[r²SCAN] Ta_W at the (103)[010] symmetric tilt grain boundary in C11b WSi2, one solute atom per 1.00 nm² (remark: not checked against measurements): E_seg at the most stable segregation site, relative to a substitutional site in bulk WSi2 (negative if bound) = -0.10 eV